Computed values

We ran HSE06 on N(Ge)-C(Ge) in Ge (germanium) (at the measured lattice, charge -2, spin 1/2, about C1 symmetry, nucleus: Ge with 4 Ge at 2.45 to 2.53 Å, 2.53 Å from the atom with the most spin) (remark: probably depends on the cell's size; rough, as it's sensitive to the k-mesh; the isotropic part lacks core polarization) and found that its isotropic hyperfine coupling A_iso of the ⁷³Ge nucleus is -23.7 MHz and its uniaxial part (A∥ − A_iso)/2 of the Ge-73 hyperfine tensor is -3.43 MHz.